At the RPBE//r2SCAN+rVV10 level, the reaction SiH3* + H* → SiH2* + H2(g) (elimination from an adsorbed fragment; the group's H leaves with the other site's H) at two bonded surface atoms (Si-SiH3 and Si-H) on otherwise hydrogen-terminated Si(110) surface (1.25 nm² supercell) (remark: not checked against measurements; the path's product lies well above the lowest) shows a backward barrier from the adsorbed products of 0.27 eV. According to RPBE//r2SCAN+rVV10, the etch step (*O)2SiF2 + HCl(g) + H2O(g) → (*O)SiClF2 + *OH + H2O(g) (HCl breaking the Si-O back bond, with H2O as the proton's relay; once the site has reacted with 1 HF) on α-cristobalite SiO2(101) with 4.9 single silanols per nm² (1.63 nm² cell) (remark: not checked against measurements; a better way to the gas may need less) has a ΔE_des of the gaseous product of 0.34 eV.